DFT results

VCaBaO₄ [No. 107] by DFT-PBEsol -> volume 13.2 Å³/atom
TaLi₂SbO₆ [No. 146] by SevenNet-0 (machine-learned potential) -> lowest optical phonon at the zone centre (negative if imaginary) 166.7 cm⁻¹
HfO2 [P42/nmc], at 8 GPa by DFT-PBE (remark: doubtful) -> lowest optical phonon at the zone centre (negative if imaginary) 107.4 cm⁻¹, birefringence (extraordinary less ordinary index) -0.099
monoclinic ZrO₂, -0.5% biaxial strain in the (010) plane by rigid-ion Morse (force field) -> energy relative to the unstrained cell 0.419 meV/atom, mean in-plane stress, positive in tension -1.219 GPa
Pt₃IrSi₄ [No. 6] by MACE-MPA-0 (machine-learned potential) -> volume 15.0 Å³/atom
PtPd2 [Cmcm] by WC -> energy relative to the I4/mmm order -5.232 meV/atom
Ti₆CN₅ [No. 12], -3% biaxial strain in the (001) plane by DFT-PBE -> density of states within about 0.4 eV of the Fermi level 0.364 states/eV per atom, energy relative to the unstrained cell 35.09 meV/atom, mean in-plane stress, positive in tension -20.23 GPa
GaTi₆BSb [No. 174], at 16 GPa by DFT (LDA) -> volume 13.9 Å³/atom
CdY₂Se₄ [No. 156], at 1.5 GPa by DFT-HSE06 -> computed smallest direct gap 1.401 eV
TiGe [No. 194] by PW91 -> density of states within about 0.2 eV of the Fermi level 0.313 states/eV per atom, mean Fermi velocity 3.123 10⁵ m/s
Sn₂NiCu₃Ag₂ [No. 38], +1% biaxial strain in the (001) plane by DFT-PBEsol -> density of states within about 0.2 eV of the Fermi level 0.405 states/eV per atom, mean in-plane stress, positive in tension 1.390 GPa
Co5Pd3Si2Ge2 [Pmm2], at 4.5 GPa by RPBE -> density of states within about 0.4 eV of the Fermi level 0.763 states/eV per atom, spin polarisation near the Fermi level -18.03 %, largest spin moment on one atom 0.637 μB